{"compound": "monoclinic LiAlO2 (lithium aluminate)", "space_group": "Cm", "method": "MACE-MPA-0 (machine-learned potential)", "formation energy [eV per atom]": -2.75, "measured": "LiAlO2 (γ, P41212): formation enthalpy = -1188.7 kJ/mol, or -3.0799 eV/atom (298.15 K, solution calorimetry)"}
{"compound": "monoclinic C16H6F4N2O2", "space_group": "P21/c", "system": "under 2 GPa", "method": "r2SCAN+D3(BJ)", "remark": "doubtful", "hole conductivity effective mass (directional harmonic mean) [m_0]": 3.850}